Calculated properties

| formula | symmetry | case | functional | remark | result |
|---|---|---|---|---|---|
| CrNi14Zn | P4/mmm | - | r2SCAN + spin-orbit coupling | - | orbital moments (spins along c, Cr) 0.003 μB; orbital moments (spins along a, Cr) 0.006 μB |
| CsOH | Pnma | electrons in the conduction band | HSE06 + spin-orbit coupling | - | Seebeck coefficient at 900 K (doping 1e+18 per cm³) -566 μV/K; Seebeck coefficient at 900 K (doping 1e+19 per cm³) -372 μV/K; Seebeck coefficient at 900 K (doping 1e+20 per cm³) -206 μV/K; Seebeck coefficient at 900 K (doping 1e+21 per cm³) -90 μV/K |
| AgReCl6 | C2/m | - | r2SCAN+rVV10 | - | net magnetic moment 0.00 μB/atom |
| LiLaGe2 | Pnma | holes | HSE06 + spin-orbit coupling | - | Seebeck coefficient at 600 K (doping 1e+18 per cm³) 5 μV/K; Seebeck coefficient at 600 K (doping 1e+19 per cm³) 5 μV/K; Seebeck coefficient at 600 K (doping 1e+20 per cm³) 6 μV/K; Seebeck coefficient at 600 K (doping 1e+21 per cm³) 5 μV/K |
| CoNi2 | Pnma | - | r2SCAN + spin-orbit coupling | - | magnetic anisotropy constant 0.46 MJ/m³; magnetic anisotropy energy 0.030 meV per magnetic atom; magnetic anisotropy field 0.95 T; magnetic hardness parameter 0.62; bound on the energy product 295 kJ/m³ |
| CsHg2AuCl8 | P-1 | - | r2SCAN+rVV10 | - | field gradient Vzz (Hg) -52.4 ×10²¹ V/m²; field gradient's asymmetry (Hg) 0.12 |
| Y2Si | C2/m | - | DFT-r2SCAN | - | field gradient Vzz (Si) -2.73 ×10²¹ V/m²; field gradient's asymmetry (Si) 1 |
| Sr4MgZn2 | R-3m | - | DFT-r2SCAN | - | net magnetic moment 0.00 μB/atom |
| SnSe2 | R-3m | - | r2SCAN + spin-orbit coupling | The undoped crystal's own electrons and holes change the coefficient by 10 μV/K or more up to 10¹⁹ per cm³ at 600 K and up to 10²⁰ at 900 K, and the second set's often at heavier doping and lower temperature too. Those values, of which some even have their sign reversed, hang on the gap, and on giving electrons and holes the same relaxation time. r2SCAN usually makes a gap too narrow. HSE06 gives these bands a gap of 0.95 eV | undoped Seebeck coefficient (c, 300 K) 8 μV/K |
| Ba2InGa | P4/mmm | - | DFT-r2SCAN | - | field gradient Vzz (In) 0.14 ×10²¹ V/m² |
| MgCdSn2P4 | I-4 | - | r2SCAN+rVV10 and r2SCAN | - | hole polaron mass 0.55 m_e |
| Cr6AlSn | R-3 | - | DFT-r2SCAN | The state that began with all its spins parallel has lost its moments, and lies 284 meV per spin above this order in r2SCAN, which is far less than parallel spins do in the model. So its spins don't follow the model, and none of these values can be relied on | Neel temperature 1390 K |
| Sc12Co6Te | Im-3 | - | DFT-r2SCAN | - | Curie Weiss temperature 131 K |
| Mg8PtSi2 | C2/m | - | DFT-r2SCAN | - | field gradient Vzz (Pt) 11.5 ×10²¹ V/m²; field gradient's asymmetry (Pt) 1 |
| La2RuIrB2N2 | P-4m2 | 193Ir Mössbauer resonance | DFT-r2SCAN | - | quadrupole splitting (Ir) 6.22 mm/s; field gradient Vzz (Ir) 40.3 ×10²¹ V/m²; field gradient's asymmetry (Ir) 0.00 |
| Cs3Cu2HgF9 | C2 | - | r2SCAN+U | - | quadrupole coupling size (Hg) 19.0 MHz; highest NQR line (Hg) 10.6 MHz |